Computed values

Compound, Symmetry, Case, Theory, Remark, Result
Lu(SeO3)F, No. 11, "F vacancy defect (Vac_{F}), optimal growth conditions for forming the defect", r2SCAN with HSE06 band edges, further charges may be stable, defect formation energy with E_F halfway between the VBM and CBM 2.41 eV
(101)-oriented Nd3ReO7 surface, No. 63, "O termination above O and O, from the bulk band edges", r²SCAN, 4f levels left out, ionization potential (IP) 3.78 eV
BaS2, C2/c, Cl on S's site, r2SCAN+rVV10 with HSE06 band edges, -, N_unpaired (q = +1) 0.00; N_unpaired (q = 0) 1; N_unpaired (q = -1) 0.00
chalcopyrite GaAlN2, -, antisite N on the Al sublattice (N_{Al}), r2SCAN with HSE06 band edges, -, N_unpaired (q = +2) 0.00; N_unpaired (q = +1) 1; N_unpaired (q = 0) 0.00; N_unpaired (q = -1) 1; N_unpaired (q = -2) 0.00
β-tungsten silicide, -, "Al at the Si position (Al_{Si}), optimal growth conditions for forming the defect", r2SCAN with HSE06 band edges, "Its formation energy is below zero at every Fermi level, so either the crystal takes up this defect in bulk, or a competing phase that would limit it isn't listed", formation energy at the VBM for charge state 0 -0.41 eV; formation energy at the VBM for charge state -1 -0.40 eV
Ag2CdSiSe3S, No. 8, "Al at the Si position (Al_{Si}), optimal growth conditions for forming the defect", r2SCAN+rVV10 with HSE06 band edges, -, defect formation energy with E_F halfway between the VBM and CBM 0.15 eV
V2Se9, C2/c, "(11-1) surface, ending in Se over Se and Se, from the bulk band edges", r2SCAN+rVV10, -, ionization potential (IP) 5.06 eV
UCu4Al8, No. 139, "neutral Cu vacancy defect (Vac_{Cu}), under copper-rich conditions", r²SCAN, -, energy of formation with atoms fixed at their unrelaxed positions 1.15 eV; net moment change 0.0 μ_B